Calculated properties

## Fr3Cu3Sb2 [R-3m, rhombohedral]
r2SCAN+rVV10 shifted to the HSE06 gap results
refractive index extrapolated to infinite wavelength: 2.67
ε_inf: 7.11
refractive index at a wavelength of 589 nm: 3.22
long-wavelength birefringence: 0.062
double refraction for 589 nm light: 0.188
E_onset (direct absorption, α = 1/μm): 1.85 eV

## La3NiGa3Sn2 [P-62m]
r²SCAN results
⟨q_Bader⟩(La): 1.36 e
⟨q_Bader⟩(Ni): -0.69 e
⟨q_Bader⟩(Ga): -0.35 e
⟨q_Bader⟩(Sn): -1.16 e

## Sc4RhPd2In [R-3m, rhombohedral]
r²SCAN results
EFG Vzz (Rh): 5.10 ×10²¹ V/m²
EFG asymmetry parameter η at the Rh site: 0.00
EFG Vzz (Pd): -0.12 ×10²¹ V/m²
EFG asymmetry parameter η at the Pd site: 0.00
absolute value of eQV_zz/h at the palladium nucleus: 1.89 MHz
position of the highest-frequency peak in the palladium NQR spectrum: 0.566 MHz

## Cs2AgCmBr6 [Fm-3m]
r2SCAN+rVV10 results
electron DOS effective mass: 22 m_0
effective conduction band density of states (300 K): 2.5e+21 cm^-3
energy of the next same-spin conduction band above the lowest conduction band: 0.12 eV
mh: 0.64 m_0
mdh*: 2.0 m_0
effective density of states for holes at T = 300 K: 7.2e+19 cm^-3

## CrGeON [Pmc2_1, orthorhombic]
r²SCAN results
splitting between the top valence band and the next same-spin band: 0.00 eV

## Sr8Ga3N8 [C2/m]
r²SCAN results
bulk elastic modulus: 60 GPa

## Cs2PtCl3F [Amm2, orthorhombic]
r2SCAN+rVV10 results
⟨q_Bader⟩(Cs): 0.88 e
⟨q_Bader⟩(Pt): 0.66 e
⟨q_Bader⟩(Cl): -0.56 e
⟨q_Bader⟩(F): -0.73 e

## La4Zn2InAl [R-3m, rhombohedral]
r²SCAN results
formation energy from the elements: -0.4 eV atom⁻¹

## YSc2Ni [Pnma, orthorhombic]
r²SCAN results
V/N: 23 Å³ per atom

## Rb2CuBr3Cl [Immm, orthorhombic]
HSE06 results
computed Eg: 0.0 eV

## NpI3Br [Cmcm]
r2SCAN+rVV10 results
splitting between the top valence band and the next same-spin band: 0.00 eV

## Rb2WBr4F2 [C2/m, monoclinic]
r2SCAN+U+rVV10 shifted to the HSE06 gap results
computed offset of the absorption onset above the band gap: 1.00 eV
E_onset (direct absorption, α = 10/μm): 3.56 eV
direct optical absorption coefficient α at λ = 589 nm: 0.00 per μm
ideal solar cell efficiency for a 0.5 μm thick absorber with direct absorption only: 7.5 %

## LaPd6In6 [Immm, orthorhombic]
r²SCAN results
La 5d partial density of states at the Fermi level per eV per La atom: 0.88
La 4f partial density of states at the Fermi level per eV per La atom: 0.099
Pd 4d partial density of states at the Fermi level per eV per Pd atom: 0.45
In 5s partial density of states at the Fermi level per eV per In atom: 0.061
In 5p partial density of states at the Fermi level per eV per In atom: 0.55

## ScCu3 [Pmmn, orthorhombic]
r²SCAN results
ρλ product along the least favorable axis: 19.1 ×10⁻¹⁶ Ω m²

## BaPd2PtGa4 [R-3m, rhombohedral]
r²SCAN results
EFG Vzz (Ba): -1.75 ×10²¹ V/m²
EFG asymmetry parameter η at the Ba site: 0.00
absolute value of eQV_zz/h at the barium nucleus: 10.0 MHz
position of the highest-frequency peak in the barium NQR spectrum: 5.01 MHz
EFG Vzz (Pd): -1.22 ×10²¹ V/m²
EFG asymmetry parameter η at the Pd site: 0.00

## Nb6CrGa2 [P-62m]
r²SCAN results
imaginary dielectric function ε2 (interband only) at 3 eV: 20
imaginary dielectric function ε2 (interband only) at 5 eV: 12

## Sc2Zn2Ga [P4/mbm, tetragonal]
r²SCAN results
CIELAB lightness: 77
CIE 1976 a* coordinate: -1
b* (CIELAB color): -1
C* value in CIELAB color space: 2

## CoPd4Pt5 [P4/mmm, tetragonal]
r²SCAN results
density of states at the Fermi level: 1.32 per eV per atom

## LaNi6Al6 [Immm, orthorhombic]
r²SCAN results
imaginary dielectric function ε2 (interband only) at 0.5 eV: 74
imaginary dielectric function ε2 (interband only) at 0.75 eV: 54
imaginary dielectric function ε2 (interband only) at 1 eV: 45
imaginary dielectric function ε2 (interband only) at 1.25 eV: 32
imaginary dielectric function ε2 (interband only) at 1.5 eV: 24
imaginary dielectric function ε2 (interband only) at 2 eV: 16

## Mn2RhSi [F-43m, cubic]
r²SCAN results
real dielectric function ε1(633 nm): 8.2
ε2 at 633 nm: 20

## BaCaFe4O8 [P-31m, trigonal]
r2SCAN+U results
Ba 5p electron count per atom (filled states): 5.9
centroid of the occupied Ba 5p PDOS (E_VBM = 0): -10.86 eV
Fe 3d electron count per atom (filled states): 5.8
centroid of the occupied Fe 3d PDOS (E_VBM = 0): -4.50 eV
O 2p electron count per atom (filled states): 5.2
centroid of the occupied O 2p PDOS (E_VBM = 0): -2.04 eV

## C12H8I4N2O2Ru [P-1, triclinic]
r2SCAN+rVV10 results
N 2p electron count per atom (filled states): 3.4
centroid of the occupied N 2p PDOS (E_VBM = 0): -5.55 eV
H 1s electron count per atom (filled states): 0.7
centroid of the occupied H 1s PDOS (E_VBM = 0): -6.51 eV
Ru 4d electron count per atom (filled states): 6.9
centroid of the occupied Ru 4d PDOS (E_VBM = 0): -2.94 eV

## Sc4Ni3Zn [P4/mmm, tetragonal]
r²SCAN results
wavelength at the reflectance minimum: 600 nm
reflectance at the dip: 33 %

## Ir2Sn3 [P6_3/mmc, hexagonal]
r²SCAN results
imaginary dielectric function ε2 (interband only) at 3 eV: 13
imaginary dielectric function ε2 (interband only) at 5 eV: 9.2